Simulation summary

* Ba2MgS3 in P-3m1: PBEsol E_form -1.8 eV per atom
* LaInSe2 in Pmn21: LAK theoretical direct gap Eg,dir 1.752 eV
* YSc2InN4 in I4/mmm, uniaxial strain ε = -1% along [110]: r2SCAN average transverse strain 0.220 %
* Sc2IrNi3 in R-3m: PET-OMat-S (machine-learned potential) elastic constant C44 64.46 GPa, Poisson's ratio νH in the Hill approximation 0.317, vL (polycrystal) 5.255 km s⁻¹, transverse elastic wave velocity in the polycrystal 2.720 km s⁻¹, ΘD (elastic) 372.2 K
* As5AlN3P3 in P3m1: r2SCAN E_form 0.4 eV per atom
* MgIr3 in Imm2, pressure: 6 GPa: HISS+SOC V/N 14 Å³ per atom
* SnSi5 in P2/m: LDA V/N 22 Å³ per atom
* D019 Ti3In in P63/mmc: HSE06 DOS within ~0.2 eV of EF 0.480 states/eV per atom
* PdIrGe in P63mc: PET-OMat-S (machine-learned potential) E_form -0.3 eV per atom
* BaHfSiO5 in C2/c: OFR2 V/N 14 Å³ per atom
* NaAgCd4Ga2Se8 in Pm: PBEsol E_form -0.6 eV per atom
* ordered Cd0.5Zn0.5S in P-4m2, uniaxial strain ε = +0.8% along [001]: DSH theoretical bandgap 2.9 eV
* CsLiHgTe2 in I-4m2: PBEsol harmonic mean of the directional hole effective masses 0.234 m0, arithmetic mean of the Voigt and Reuss shear moduli 11.87 GPa, Young's modulus E in the Hill approximation 29.88 GPa, elastic constant C11 45.50 GPa, elastic constant C12 7.99 GPa
* K2NaH2F in Cmcm: PBEsol V/N 18 Å³ per atom
* Mg3ZnSeTe3 in R3m: SCAN+rVV10 theoretical direct gap Eg,dir 1.882 eV
* WTiSiGe in Pmm2: PBEsol (remark: without LO-TO splitting) ω_max(Γ) 403 cm⁻¹